DFT results

Crystal  Space group  Functional  Self-trapping energy E$_{ST}$ of a hole [eV]  Self-trapped hole level depth [eV]
CsKMg$_{2}$F$_{6}$  Fm-3m, No. 225  r2SCAN meta-GGA  1.09  3.96